RPBE run on SiO₂ (silicon(IV) oxide) (space group No. 92), α-cristobalite type, uniaxial-stress tension in the [110] direction, remaining stresses relaxed (remark: past the first instability in r2SCAN) finished: true tensile stress σ at ε = 17.5% = 15.1 GPa, true tensile stress σ at ε = 20% = 18.4 GPa, true tensile stress σ at ε = 22.5% = 22.0 GPa, true tensile stress σ at ε = 25% = 25.6 GPa, true tensile stress σ at ε = 27.5% = 29.4 GPa, true tensile stress σ at ε = 30% = 33.3 GPa